1. Mg3Ti4N7 (R3), (3-2-12) surface: r2SCAN meta-GGA E_surf 1.24 J m⁻²
2. trigonal Mo2NbTc3 (11-20) surface (P-3m1): r²SCAN+rVV10 E_surf 3.06 J m⁻²
3. monoclinic HfN4Nb4O8Ti (311) surface (Pc): r2SCAN meta-GGA E_surf 1.39 J m⁻²
4. LiFe2Ru6Al3 (Immm), (001) surface: r2SCAN meta-GGA E_surf 2.49 J m⁻²